Calculated properties

Compound	Space group	System	Method	Remark	Stretching force constant between La and Si (the 2 nearest Si among the neighbors of La and of its starting site) [eV/Å²]	Stretching force constant between La and Ge (the nearest Ge among the neighbors of La and of its starting site) [eV/Å²]	Stretching force constant between La and Si (the 3rd nearest Si among the neighbors of La and of its starting site) [eV/Å²]	Stretching force constant between La and Si (the 4th nearest Si among the neighbors of La and of its starting site) [eV/Å²]
zinc blende Ge<sub>0.5</sub>Si<sub>0.5</sub>	F-43m	La at the Ge position, ordered model, charge -1, La relaxed off the site, like an interstitial beside a vacancy	PBEsol	from a small supercell, whose images affect the defect strongly; rough, as an atom is too loosely held to be harmonic	6.0	3.7	3.5	3.1